Simulation summary

| Crystal | Space group | Case | Functional | Remark | Result |
|---|---|---|---|---|---|
| V₅O₁₂ | P1 | - | r2SCAN | - | unit-cell parameter a 4.874 Å; cell parameter along the b axis 5.241 Å; lattice parameter c 7.337 Å |
| (101)-oriented RbCaCl₃ surface | P4/mbm | film thickness 8.7 Å | HSE06 | - | E_surf 0.3 J/m2 |
| Co₂In₃ | P3̄m1 | - | PBEsol | - | net spin moment 0.1 μB per atom |
| Pt₃NiCuAl₇ | Amm2 | neutral missing Al atom (site 2 of 5), 24-atom simulation cell | HSEsol | - | N(E) within ~0.4 eV of EF 0.334 states/eV per atom |
| Rh₄ScSn₇ | Immm | closely spaced impurity pair | optPBE-vdW | - | N(E) within ~0.4 eV of EF 0.435 states/eV per atom |
| (100)-oriented MgTe surface | P4₂/mnm | film thickness 11.6 Å | TASK | - | ionization potential 6.5 eV |
| VAlO₃ | P2₁/m | - | PBEsol | not the ground state | ΘD (elastic) 623.1 K |
| CoNi₃Cu₃ | R3m | - | SevenNet-0 (machine-learned potential) | - | E_form 0.0 eV/atom |
| Sr₂La₂MgIn₃ | R3m | - | PET-MAD-S 1.6 (machine-learned potential) | - | VRH shear modulus G 19.03 GPa; VRH Young's modulus 48.73 GPa; ω_max(Γ) of the simulation cell 174.0 cm^-1; formation energy referenced to the R3̄m phases of La₄MgIn₃ and Sr₄MgIn₃ 2.455 meV atom⁻¹; Poisson's ratio from the Hill-averaged bulk and shear moduli 0.280; longitudinal wave velocity of the polycrystalline aggregate 3.422 km/s |
| (001)-oriented K₂CdGeSe₄ surface | I4̄2m | film thickness 16.9 Å | optPBE-vdW | doubtful: the gap is so narrow that the bands may be crossed or inverted | calculated band gap 0.0 eV |
| Cu₅ZnO₈ | F4̄3m | neutral missing O atom (next to 4 Cu), 28-atom supercell, referenced to the pure elements | N12 | doubtful: it includes the strain energy of another functional's geometry | ΔEf 0.2 eV |
| Nb₃S₄ | P6₃/m | O dopant on a S site (6-fold site), 1 out of 16 | HSE06 | - | N(E) within ~0.4 eV of EF 0.346 states/eV per atom |